TiAl [P4/nmm] | LDA | V/N 16 A^3/atom
ruthenium niobium oxide (RuNbO4) [Cmmm, no. 65] | LDA (VWN) | net magnetization 0.1 Bohr magnetons per atom
ordered Ba0.5Sr0.5ZrO3 [P4/mmm, no. 123] | LDA | calculated direct gap Eg,dir 3.423 eV
Si2N2O [Cmc21], +1.2% uniaxial strain along [100] | LDA (remark: without LO-TO splitting) | highest-frequency Γ mode without LO–TO splitting 1061 1/cm